Within r2SCAN+U, with faces that a learned potential relaxed and DFT didn't, K₃Mo₄O₁₂ (R3̄) is found to have an E_form of a 5 nm particle from MLFF-relaxed slabs not re-relaxed in DFT of -2.059 eV/atom.